ZnCu3Sc2 (space group P63/mmc) was studied in DFT-r2SCAN, where its width of hyperbolic range equals 0.00 eV and its mean interband ε2 from 800 to 2500 nm equals 45. Within r2SCAN+rVV10, IrPbBr6 (space group C2/m) is found to have a width of hyperbolic range of 0.29 eV and a mean interband ε2 from 800 to 2500 nm of 1.4. Within DFT-r2SCAN, Zn3Mg2Ba2 (space group C2/m) is found to have a width of hyperbolic range of 0.00 eV and a mean interband ε2 from 800 to 2500 nm of 47. RhV5Ge2 (space group P-4m2) was studied in DFT-r2SCAN, where its width of hyperbolic range equals 0.00 eV and its mean interband ε2 from 800 to 2500 nm equals 51. Cu2Pd9Mo (space group P4/mmm) was studied in DFT-r2SCAN, where its width of hyperbolic range equals 0.00 eV and its mean interband ε2 from 800 to 2500 nm equals 69. CuIrSc3 (space group Cmcm) was studied in DFT-r2SCAN, where its width of hyperbolic range equals 0.00 eV and its mean interband ε2 from 800 to 2500 nm equals 36. Pt4Sr2GeSb3 (space group P-4m2) was studied in DFT-r2SCAN, where its width of hyperbolic range equals 0.00 eV and its mean interband ε2 from 800 to 2500 nm equals 29. Ga4PdIr3 (space group P4/mmm) was studied in DFT-r2SCAN, where its width of hyperbolic range equals 0.00 eV and its mean interband ε2 from 800 to 2500 nm equals 32. Ga2Hf2Y (space group P4/mbm) was studied in DFT-r2SCAN, where its width of hyperbolic range equals 0.00 eV and its mean interband ε2 from 800 to 2500 nm equals 32. SrScGa2 (space group P4/mmm) was studied in DFT-r2SCAN, where its width of hyperbolic range equals 0.00 eV and its mean interband ε2 from 800 to 2500 nm equals 19. SnPd2SrSi (space group P4/nmm) was studied in DFT-r2SCAN, where its width of hyperbolic range equals 0.00 eV and its mean interband ε2 from 800 to 2500 nm equals 38. Within DFT-r2SCAN, ScMgZr2 (space group P4/mmm) is found to have a width of hyperbolic range of 0.00 eV and a mean interband ε2 from 800 to 2500 nm of 34. Within DFT-r2SCAN, AlNi2La (space group Pmma) is found to have a width of hyperbolic range of 0.00 eV and a mean interband ε2 from 800 to 2500 nm of 46. SnAl2Pd5Ca2 (space group P4/mbm) was studied in DFT-r2SCAN, where its width of hyperbolic range equals 0.00 eV and its mean interband ε2 from 800 to 2500 nm equals 39. Within DFT-r2SCAN, Ga3ZnNi4Sc2 (space group P-4m2) is found to have a width of hyperbolic range of 0.00 eV and a mean interband ε2 from 800 to 2500 nm of 48. Within DFT-r2SCAN, InCu2Ca2 (space group Cmmm) is found to have a width of hyperbolic range of 0.00 eV and a mean interband ε2 from 800 to 2500 nm of 22. ZnNiMg14 (space group Amm2) was studied in DFT-r2SCAN, where its width of hyperbolic range equals 0.00 eV and its mean interband ε2 from 800 to 2500 nm equals 68. Ta12Cr (space group R-3m) was studied in DFT-r2SCAN, where its width of hyperbolic range equals 0.00 eV and its mean interband ε2 from 800 to 2500 nm equals 45. Li8CdGa2 (space group R-3m) was studied in DFT-r2SCAN, where its width of hyperbolic range equals 0.00 eV and its mean interband ε2 from 800 to 2500 nm equals 29. Bi2PdNiSr (space group P21/m) was studied in DFT-r2SCAN, where its width of hyperbolic range equals 0.00 eV and its mean interband ε2 from 800 to 2500 nm equals 36. Within DFT-r2SCAN, Ga2AgRh4Fe (space group P4/mmm) is found to have a width of hyperbolic range of 0.00 eV and a mean interband ε2 from 800 to 2500 nm of 25. Within DFT-r2SCAN, Ga2Ag2Mg (space group I4/mmm) is found to have a width of hyperbolic range of 0.15 eV and a mean interband ε2 from 800 to 2500 nm of 38. BiSn2Ag (space group P4/mmm) was studied in r2SCAN+rVV10, where its width of hyperbolic range equals 0.00 eV and its mean interband ε2 from 800 to 2500 nm equals 57. Sc4NS2 (space group Cmmm) was studied in DFT-r2SCAN, where its width of hyperbolic range equals 0.00 eV and its mean interband ε2 from 800 to 2500 nm equals 25.